Calculated properties

formula, symmetry, case, theory, remark, result
Al(CH3)I on Al/Sc-terminated Al3Sc(111), -, -, rev-vdW-DF2, -, nearest-neighbour distance from adsorbate Al to surface Al 2.67 Å; minimum adsorbate–surface Al–Sc distance 3.02 Å; minimum adsorbate–surface I–Sc distance 2.97 Å; d(Al–C) in the adsorbate 1.97 Å; d(C–H) in the adsorbate 1.10 Å; d(Al–I) in the adsorbate 2.71 Å
gaseous MoCp(CO)(NO), -, name: carbonyl(cyclopentadienyl)(nitrosyl)molybdenum, r2SCAN-D4//ωB97X-D3(BJ), not checked against measurements; the double hybrid and the other functionals disagree, vertical ionization potential 7.18 eV; ionization energy (adiabatic) 7.03 eV
bare W(110) surface, -, "reaction MoCl5 → MoCl4* + Cl* at a full inhibitor layer of 3-hexyne (bound by hexyne → C6H9* + ½ H2; 3.4 per nm²), in-plane cell area 1.48 nm², pressure of the gas 10 Pa", transition-state theory on r2SCAN+rVV10, "not checked against measurements; each molecule is taken to wait as the bound ion; from a constrained structure, not a true saddle; the adsorbed precursor is ionized, so this holds only at about one per cell; the inhibitors move aside, over an unknown barrier; the top may be a constrained point on the way into the layer; with estimated vibrations", "Arrhenius activation energy of the reaction from the adsorbed state at 400 °C 1.61 eV; log10(ν / s⁻¹) of the reaction out of the adsorbed state at 400 °C 12.2; lg(k/s⁻¹) for the reaction starting from the adsorbed state, 400 °C 0.2; log10 of the forward rate per site in s⁻¹ at 400 °C, ignoring the reverse reaction -2.1"
Si0.5Ge0.5(100)-(2×1):H (1 H per dimer atom), -, "reaction Ge-H* + SiHCl3 → Ge-Cl* + SiH2Cl2, in-plane cell area 1.22 nm², pressure of the gas 10 Pa", transition-state theory on optB88-vdW//r2SCAN+rVV10, r2SCAN+rVV10 missed its lab check on sticking probabilities; one random arrangement of the alloy, "lg(r_net / s⁻¹) per site, competing pathways excluded, T = 150 °C -9.8; lg(r_net / s⁻¹) per site, competing pathways excluded, T = 250 °C -7.9; lg(r_net / s⁻¹) per site, competing pathways excluded, T = 350 °C -6.5; lg(r_net / s⁻¹) per site, competing pathways excluded, T = 450 °C -5.5"
Bi-doped tetragonal (P42/nmc) ZrO2 with Bi on 18.8% of cation sites and compensating vacancies on 4.69% of O sites, -, "relaxed lattice parameters and positions (zero stress), one Zr26Bi6O61 SQS, no configurational averaging", DFT-LDA, not checked against measurements, shortest lattice parameter of the pseudocubic cell 5.107 Å; intermediate pseudocubic lattice constant 5.133 Å; length of the longest pseudocubic cell edge 5.144 Å
CoSi2, Fm-3m, "free-standing [110] NW (diameter 0.62 nm), 9 atoms/cell, cell formula Co3Si6", PBEsol on rescaled r2SCAN geometries, this method missed its lab check on elements' work functions, WF 4.59 eV
CrB-type NiB, -, a < c < b, RPBE + Boltzmann transport with electron-phonon scattering, the same calculation in r2SCAN missed its lab check on Hall coefficients for a constant mean free path, "ordinary Hall effect (OHE) coefficient in a weak a-axis magnetic field at 295 K (negative for electrons) 0.942 ×10⁻¹⁰ m³/C; ordinary low-field Hall coefficient R_H for B ∥ b at 295 K (negative for electrons) 4.06 ×10⁻¹⁰ m³/C; low-field ordinary Hall coefficient R_H at 295 K for B ∥ c 1.46 ×10⁻¹⁰ m³/C; orientationally averaged weak-field ordinary Hall coefficient at 295 K 2.15 ×10⁻¹⁰ m³/C; Hall mobility μ_H limited by electron-phonon scattering (T = 295 K, from orientationally averaged quantities) 20 cm² V⁻¹ s⁻¹"
reaction 3 Mo(PF3)6(g) + SiH3CH3(g) → Mo3Si(s) + 18 PF3(g) + H2(g) + CH4(g), -, -, rev-vdW-DF2, "this method missed its lab check, putting depositions too far uphill", ΔE_rxn (electronic) 7.48 eV; reaction Gibbs energy at 200 °C with all gaseous species at partial pressures of 1 bar -6.12 eV; reaction Gibbs energy at 300 °C with all gaseous species at partial pressures of 1 bar -8.68 eV; reaction Gibbs energy at 400 °C with all gaseous species at partial pressures of 1 bar -11.20 eV
"SiH3SiH2SiH2(a) → SiH3SiH2(a) + SiH2(a) at the Si-terminated WSi2(112) surface, tetragonal polymorph", -, -, RPBE//rev-vdW-DF2, -, activation energy (E_a) relative to the adsorbed reactant state 0.79 eV
amorphous SiO2 with 4.1 Si-CH3 per nm², -, "recoil ejection of H from the surface, kick along the outward normal to the H atom, which has 1 H-C bond to the surface and is outermost, 1.45 nm² cell at 0 K", RPBE on r2SCAN geometries, not checked against measurements; a learned potential made the glass, single-point removal energy of neutral H with no geometry optimization 4.76 eV
the gas-phase dissociation TeEtF → TeF + C2H5, -, -, B2GP-PLYP-D3(BJ)//ωB97X-D3(BJ), not checked against measurements, D_0 2.19 eV
(2×2)-O_fcc/Ir(111) at θ_O = 0.25, -, "surface O atom (bonded to Ir, and to Mo of the adsorbate; 0.8 Å above the adsorbate-free surface's top heavy atom) beside intact adsorbed MoF6, surface coverage 0.98 nm⁻²", r2SCAN ΔSCF on r2SCAN+rVV10 geometries, "its lab check passed, but had no case like this; partly dissociated, with a bond stretched by over 18%; a bond of the surface opens", oxygen 1s electron binding energy below the Fermi level after calibration against a single experimental peak 530.28 eV